Compound & Space group & Functional & Result \\
\hline
Li$_5$BaF$_7$ & P31c & r2SCAN meta-GGA & electronic dielectric constant 2.13; lowest Γ-point optical vibrational wavenumber 45 cm⁻¹; highest zone-centre vibrational frequency including the LO shift 669 cm⁻¹; average frequency ω$_{avg}$ of the polar lattice vibrations 84 cm⁻¹ \\
beryllium titanate & Cmcm & HSE06 hybrid DFT & calculated E$_g$ (direct) 3.88 eV; density ρ 3.68 g cm⁻³; signed distance to the hull of all other phases (positive above) 208 meV/atom \\